{"compound": "WTi2O6 (10-10) surface", "space_group": "P-31m, no. 162", "system": "8.6 Å thin film", "method": "PBEsol", "DOS near EF (about ±0.2 eV) [states/eV per atom]": 0.563, "spin polarization ratio near the Fermi energy [%]": 22.72, "maximum local spin moment [μ_B]": 0.435}
{"compound": "RuNi4Al5", "space_group": "P4/mmm", "system": "(110) surface, 4.1 Å film", "method": "r2SCAN+rVV10", "DOS near EF (about ±0.2 eV) [states/eV per atom]": 0.589}
{"compound": "Zr4TiZn", "space_group": "P4/mmm, no. 123", "method": "LDA", "DOS near EF (about ±0.2 eV) [states/eV per atom]": 1.308}
{"compound": "IrCo2 (1 0 0) surface", "space_group": "C2/m, no. 12", "system": "8.9 Å thin film", "method": "LDA", "DOS near EF (about ±0.2 eV) [states/eV per atom]": 1.378, "spin polarization ratio near the Fermi energy [%]": -19.56, "maximum local spin moment [μ_B]": 1.864}